Simulation summary

With GGA-PBEsol, we obtain for InAuPt2La3Mg2 (Amm2, No. 38) a bulk modulus K of 80 GPa.
With r²SCAN, we obtain for the NiCo2VSi5(11-20) surface (P3m1, No. 156) (3.8 Å thick) a work function Φ of 4.72 eV.
Calculations on a neutral Sn-site vacancy (VSn) (next to 4 Se) in SnZrSe2S2 (P-4, No. 81) (relative to the pure elements, supercell of 24 atoms) with PET-OMAD-S (machine-learned potential) yield an energy of formation of 2.20 eV.
Calculations on Ga3MnLa3Ge2 (P-62m, No. 189) with HSE (remark: not the ground state) yield a computed band-gap energy of 0.00 eV.
Calculations on the (001) surface of Pd2Te (I4/mmm) (12.3 Å film) with vdW-DF3-opt2 yield an electronic DOS in a window of about ±0.2 eV centered on the Fermi energy of 0.559 states/eV per atom.
Calculations on NiCo2W3Ti6 (Cmmm, No. 65) with r²SCAN (remark: doubtful: the cells may be in different spin or electronic states, so their differences needn't come from the stated change) yield a mass density of 9.676 g cm⁻³.
With GGA-PBEsol, we obtain for the AlCr4Te8(001) surface (F-43m, No. 216) (5.5 Å thick) an electronic DOS in a window of about ±0.2 eV centered on the Fermi energy of 0.557 states/eV per atom, a degree of spin polarisation around E_F of 99.08 % and a largest single-site spin moment (m_max) of 2.872 μB.
Calculations on Ni incorporated on the Co sublattice (NiCo) (site 7 of 7) in Cu3Co7 (P3m1, No. 156) (3.57% Ni doping) with r²SCAN yield an electronic DOS in a window of about ±0.4 eV centered on the Fermi energy of 0.661 states/eV per atom, a degree of spin polarisation around E_F of -58.88 %, a total spin moment per cell of 47.04 μB and a largest single-site spin moment (m_max) of 1.814 μB.